DFT results

Compound	System	Theory	Kinetic energy of the Si along the normal (at 115.31 fs) [eV]	Kinetic energy of the Si along the normal (at 148.07 fs) [eV]
bare Si0.5Ge0.5(100)-p(2×2) with asymmetric dimers	recoil ejection of Si from the surface, kick 50° from the outward normal at a random open azimuth to the Si atom, which has 3 Si-Ge bonds to the surface and lies 0.88 Å below the highest atom, 1.22 nm² cell at 0 K, one trajectory after a recoil of 7.029 eV	r²SCAN molecular dynamics	0.38	0.25